First-principles data

Crystal, Symmetry, Case, Theory, Remark, Result
GaF3(01-12) with a single GaF3 unit added, -, "reaction Ga* + F* + HI(g) → GaI* + HF(g) at the added Ga atom (originally bonded to 6 F), 2.01 nm² supercell", rev-vdW-DF2//r2SCAN+rVV10, not checked against measurements, ΔE_uptake of the ligand -0.55 eV
aqueous Hf–N bond cleavage by H2O2 (O–O bond intact) in the HfF3-NH2 cluster model of an oxidized hafnium nitride surface, -, "1 M etchant, 3 more waters treated explicitly, bond from the metal to the incoming group forms first", ωB97M-V/SMD//B3LYP-D4, "this method missed its lab check; the metal has fewer neighbors than in many solids, so may react far more easily than its film; the metal may hold too few waters; ωB97M-V's barriers on metals are below measured ones", gas-phase electronic component of the free-energy barrier at 25 °C 23.9 kJ/mol; implicit solvation term in ΔG‡ (25 °C) 13.1 kJ/mol; zero-point vibrational energy (ZPVE) contribution to the Gibbs energy of activation at 25 °C 1.6 kJ/mol; thermal contribution to the activation enthalpy (excluding zero-point energy) at 25 °C -2.1 kJ/mol; entropy correction (-TΔS) to the Gibbs activation energy at 25 °C 5.7 kJ/mol
4H-SiC, -, "arsenic in an interstitial position (As_i), 4H, charge state 0, 1 unpaired electron(s)", HSE06, "from a small supercell, whose images affect the defect strongly", on-site spring constant k_min of arsenic in the most compliant direction 25.0 eV/Å²; intermediate principal on-site spring constant k_mid of arsenic 26.1 eV/Å²; on-site force constant of As along the stiffest direction 26.6 eV/Å²
first transition state in the aqueous cleavage of the Si-O bond of Si(OH)3-OH by water (helped by acetic acid), -, "3 further explicit waters, etchant at 1 mol/L, associative path; at this point: Si-O forms and 2 H transfers", B3LYP-D4/C-PCM, -, d(Si–O) for the bond to the leaving group 1.748 angstrom; abs(ν_imag) 660 cm⁻¹; forming Si–O bond distance 1.845 angstrom; angle between the incoming and leaving groups at the reaction center 86 degrees
"TiO2(101) (anatase, clean surface)", -, "C atom (bonded to 3 H and Al; C-Al 1.97 Å) of intact adsorbed AlMe2Cl, coverage = 0.86/nm2", r2SCAN+rVV10, -, shortest C–H bond length 1.09 angstrom; maximum C–H bond length 1.10 angstrom; height above the topmost non-hydrogen atom of the adsorbate-free surface 1.8 angstrom
trigonal Pd2Al3, P-3m1, "freestanding 3.1 nm (0001) film, [11-20] transport at 300 K, 30 atomic layers, two Al-terminated surfaces with an as-cut outer Al–Pd interlayer distance of 1.02 Å", r2SCAN, not checked against measurements, G_ball/W (ΔEF = -0.2 eV) 22.1 G₀/nm; G_ball/W (ΔEF = -0.1 eV) 22.0 G₀/nm; G_ball/W (ΔEF = +0.1 eV) 19.7 G₀/nm; G_ball/W (ΔEF = +0.2 eV) 19.8 G₀/nm
tetragonal HfSiO4, I41/amd, "titanium–phosphorus complex (TiHf–PSi), charge -1, spin 1, about Cs symmetry, nucleus: Ti with 7 O at 2.13 to 2.46 Å, part of the defect and with the most spin", DD-PBE0 on HSE06 geometries, "not checked against measurements; the sign means little, as η is near 1", CQ(⁴⁷Ti) -49.6 MHz
monoclinic HfO2, P21/c, "La on Hf's site next to interstitial Cu, charge +1, spin 1/2, about C1 symmetry, nucleus: Hf with 7 O at 2.05 to 2.23 Å and 1 Cu at 2.56 Å, 2.56 Å from the atom with the most spin", HSE06, hardly checked against measurements for such a metal; the isotropic part lacks core polarization, ¹⁷⁷Hf Fermi contact hyperfine interaction -5.51 MHz; ¹⁷⁷Hf dipolar HFC A_dip (A∥ = A_iso + 2A_dip) -0.28 MHz
bare β-Ga2O3(010), -, "ordered monolayer of the sulfonic acid C4H10O3S (R-SO3H → RSO3* + H*, R = butyl, H* on a surface anion)", r2SCAN+rVV10 on rev-vdW-DF2 geometries, "not checked against measurements; the uncoated surface has a lower, rebuilt form; a small difference, which magnifies errors", "ΔE per added molecule (1.46 → 2.91 molecules/nm², ΔE < 0 favorable) -3.0 eV; ΔE per added molecule (2.91 → 4.37 molecules/nm², ΔE < 0 favorable) -2.8 eV"
wurtzite BeO, P63mc, "vacancy of Be next to interstitial H, charge -1, Cs symmetry, local vibrational mode: the 3rd highest of 3, a bend or wag of H across its bond to O", PBEsol at r2SCAN's lattice, "its lab check passed, but had no case like this; may lie within the host's longitudinal optical band", mode frequency (harmonic) 1074 cm⁻¹
diffusion of the Al vacancy along the coincidence interface of NiAl(110) with O-terminated α-quartz SiO2(0001), -, "matched at 15:8 surface cells, rotated by 30°, SiO2 strained by 2.9% and 0.8%", PBEsol, the same calculation in r2SCAN missed its lab check; an idealized interface, "migration energy barrier in the [001] direction 2.58 eV; migration energy barrier in the [1-10] direction 2.87 eV; minimum migration barrier over directions, relative to the bulk value 0.68 eV; migration barrier in the easiest direction minus the bulk's, plus the segregation energy -0.54 eV"
dissociation of adsorbed CHNH into HCN* and H* on Al-terminated NiAl(100), -, -, harmonic transition-state theory on rev-vdW-DF2, this method missed its lab check on barriers, "log10(kf/s⁻¹) at 200 °C -6.5; log10(kf/s⁻¹) at 300 °C -3.0; log10(kf/s⁻¹) at 400 °C -0.4; log10(k_rev/s⁻¹) at 300 °C, per site at unit coverages -1.1"
a Si dangling bond (backed by three Si) near the interface of HfO2 on Si(001), -, "0.7 Å into the Si from interface 2, the lower (001) face of Si against HfO2, total charge 0, reaction: Si-F + H2O → Si-OH + HF", r2SCAN, "one path at one site in one model; an end point may not be fully relaxed; more than one step, with one saddle converged; not checked against measurements", transition-state energy ETS referenced to the isolated neutral passivated dangling bond and H2O(g) 0.04 eV
amorphous Ga-Zn oxide (Ga:Zn = 5:1), -, "O atom (bonded to 2 Ga and 1 Zn; 3.86 Å from the defect) at an O vacancy holding two H (charge 0; as two H on metals; the missing O was bonded to 3 Ga; nearest metals Ga at 1.8 Å, Ga at 2.1 Å, Ga at 2.2 Å, Ga at 3.1 Å and Zn at 3.4 Å)", LAK on r2SCAN geometries, such values missed their lab check; a learned potential made the glass, ¹⁷O NMR quadrupolar coupling parameter C_Q 5.50 MHz
surface reaction Al(CH3)I* → Al(CH3)* + I* over θ-CuAl2(101) (Al/Cu termination), -, -, optB88-vdW//rev-vdW-DF2, this method puts whole depositions too far uphill, ΔE_rxn (species adsorbed separately) -0.04 eV
amorphous In-Ga-Zn oxide (In:Ga:Zn = 1:4:1), -, "Zn atom (neighbours O at 1.88, 1.97, 1.98 and 2.10 Å; nearest metal Ga at 2.86 Å), defect-free, quenched sample 3", r2SCAN, not checked against measurements; a learned potential made the glass, initial-state Zn 1s core-level binding energy shift relative to the Zn average in the defect-free film -0.06 eV
Ta5N6, P63/mcm, "In on Ta's site, the lowest of the inequivalent sites", RPBE on r2SCAN geometries, not checked against measurements, solution energy of In relative to bulk In and bulk Ta 3.45 eV
Ga-site Sn with added H close to the a-Al2O3/a-InGaZnO4 interface, -, at a depth of 2.5 Å in amorphous InGaZnO4 from interface 2, r2SCAN, one site in one model; shallow levels aren't counted, most stable charge state over the full EF range of the a-InGaZnO4 bandgap 2 e
amorphous 10:1:1 indium-gallium-zinc oxide, -, "O atom (bonded to 4 In; 2.82 Å from the defect) at an O vacancy (charge +2; the missing O was bonded to 4 In; nearest metals In at 2.3 Å, In at 2.5 Å, In at 2.5 Å, In at 3.1 Å and In at 3.6 Å)", r2SCAN, "not checked against measurements; a learned potential made the glass; without the cell's charged background, about 0.2 eV higher per unit of positive charge; with the core hole its sign may differ", "initial-state O 1s core-level binding energy shift relative to the O average in the defect-free film -0.02 eV; O 1s binding energy shift without final-state effects, relative to the same atom in the absence of the defect 0.18 eV"
the aqueous cleavage of the Si-Br bond of Si(SiH3)3-Br (a cluster model of silicon after a halogen's etch) by HF2⁻, -, "6 further explicit waters, etchant at 1 mol/L, associative path", ωB97M-V/SMD//B3LYP-D4, "this method missed its lab check; no saddle was found, so a constrained structure stands in for it", electronic energy of the silicon–bromine bond cleavage transition state (TS2) referenced to the infinitely separated reactants -69.8 kJ/mol
N2 coadsorbed with EtCp on Mo(110) (EtCp preadsorbed at 2.3 nm⁻²), -, supercell area of 1.75 nm², rev-vdW-DF2, this method missed its lab check on clean surfaces; the clean surface's cell may differ in width, adsorption energy difference from the bare surface (positive if weaker) 0.24 eV
AlCl3 on Al-terminated D0₂₃-ZrAl3(110), -, -, r2SCAN+rVV10//rev-vdW-DF2, the same calculation in rev-vdW-DF2 missed its lab check on binding energies, "harmonic ΔG_ads at 200 °C, 10 Pa -1.05 eV; harmonic ΔG_ads at 300 °C, 10 Pa -0.80 eV; harmonic ΔG_ads at 400 °C, 10 Pa -0.56 eV"
amorphous indium gallium oxide with an atomic In:Ga ratio of 1:2, -, "In atom (bonded to 6 O; 3.92 Å from the defect) at an O vacancy holding two H (charge 0; as two H on metals; the missing O was bonded to 2 Ga; nearest metals Ga at 1.7 Å, Ga at 1.9 Å, Ga at 2.6 Å, In at 3.4 Å and In at 3.5 Å)", r2SCAN, not checked against measurements; a learned potential made the glass; includes a lasting rearrangement of the glass; with the core hole its sign may differ, "initial-state In 1s core-level binding energy shift relative to the In average in the defect-free film 0.24 eV; In 1s binding energy shift without final-state effects, relative to the same atom in the absence of the defect 0.02 eV"
wurtzite AlN, P63mc, "gold replacing aluminum (AuAl), charge 0, spin 1, about C1 symmetry, nucleus: Al with 4 N at 1.86 to 1.89 Å, 3.25 Å from the atom with the most spin", PBEsol on HSE06 geometries, the isotropic part lacks core polarization, isotropic ²⁷Al HFCC -6.00 MHz; ²⁷Al anisotropic hyperfine constant b (A∥ = a + 2b) 0.27 MHz
SiH3SiH2SiH2 adsorbed on Co/Si-terminated CoSi(100) precovered with 3.2 Me-amd per nm², -, "1.56 nm² cell, Me-amd: N,N'-dimethylacetamidinate", optB88-vdW//rev-vdW-DF2, the same calculation in rev-vdW-DF2 missed its lab check on clean surfaces; the layer has a lower arrangement that the search missed, "E_f (vs. SiH4(g), H2(g)) -0.67 eV"
"dissociation of adsorbed SiCl4 into adsorbed SiCl3 and Cl on the Ni-covered, Si-terminated NiSi2(111) surface (15.6 Ni nm⁻²)", -, supercell area of 1.15 nm², harmonic transition-state theory on RPBE//rev-vdW-DF2, DFT didn't follow the whole path, "log10(k_rev/s⁻¹) at 300 °C, per site at unit coverages 2.4; log10 of the probability of reaction per surface impingement from the gas at 300 °C -8.5"
diffusion of the pair of substitutional Cu and a vacancy on Ta sites along the (10-13) twin boundary in WC-type TaN, -, -, r2SCAN, not checked against measurements; not relaxed in its magnetic state, "minimum migration barrier over directions, relative to the bulk value -0.59 eV; migration barrier in the easiest direction minus the bulk's, plus the segregation energy -3.73 eV"
uncovered (111) face of aluminum, -, "band of the skeletal bend at C bonded to Al and O (mixed with the skeletal bend at Al bonded to 9 Al and C; motion of the slab's own bonds; one mode per cell) at the reacting site after the step Mo(CO)6 → Mo(CO)5* + CO*, 1.1 nm² surface cell", PBEsol, such values missed their lab check in r2SCAN+rVV10; the product may have lower forms, harmonic normal-mode frequency 286 cm⁻¹
hexagonal Ru, P63/mmc, "substitutional-interstitial Cu-O pair (Cu on the Ru site), 96-atom host supercell", PBEsol on rescaled r2SCAN geometries, "not checked against measurements; the interaction reaches far, so further shells and periodic images may matter; only an order of magnitude, with no vibrational entropy", "equilibrium log₁₀[c_pair/(c1 c2)] in dilute solution at 100 °C (c1 and c2 for unpaired atoms, all concentrations per host atom) 7.3; equilibrium log₁₀[c_pair/(c1 c2)] in dilute solution at 400 °C (c1 and c2 for unpaired atoms, all concentrations per host atom) 4.0"
wurtzite GaN, P63mc, "iridium replacing gallium (IrGa), charge +1, spin 1/2, about Cs symmetry, nucleus: Ga with 4 N at 1.93 to 1.99 Å, 3.19 Å from the atom with the most spin, mean of 2 alike", HSE06, the isotropic part lacks core polarization, gallium-69 contact hyperfine constant -12.2 MHz; ⁶⁹Ga anisotropic hyperfine parameter b (A∥ = a + 2b) 0.91 MHz
CoH(PF3)4* dissociation to Co(PF3)4* + H* at the (0001) surface of cobalt, -, -, rev-vdW-DF2, it probably has a faster way to split, "cobalt-hydrogen distance in the activated complex (bond being broken) 1.84 angstrom; abs(ν_imag) at the TS, rigid slab 571 cm⁻¹; q_ads(TS), net Bader charge -0.46 e; ΔZPE‡ (forward) -0.15 eV"
uncovered (111) face of iridium, -, "C atom (bonded to 3 H and C; one of 4 alike) of intact adsorbed Hf(NEtMe)4, coverage = 0.63/nm2", r2SCAN ΔSCF on r2SCAN+rVV10 geometries, "not checked against measurements; the hole is probably overscreened in this small cell; a charge-transfer final state, so the main line may lie higher", "core-level C 1s binding-energy shift (relative to C bonded to 3 H and C in gaseous Hf(NEtMe)4, after adding the adsorbate-free surface's work function) 0.45 eV; final-state (screening) part of the C 1s shift (relative to C bonded to 3 H and C in gaseous Hf(NEtMe)4, after adding the adsorbate-free surface's work function) -1.18 eV"